DFT results

formula, space group, system, theory, remark, surface energy [J m-2]
bismuth selenoiodide (BiSeI), #62, "(010) surface plane, 6.3 Å thick", r²SCAN+D3(BJ), doubtful: it includes the strain energy of another functional's geometry, 0.5